Calculated properties

A neutral Al vacancy (site 1 of 3) in GaAl3B2P6 (C2) (36-atom cell, from the pure elements) was studied in optB88-vdW (remark: doubtful: it includes the strain energy of another functional's geometry), where its formation energy equals 3.48 eV.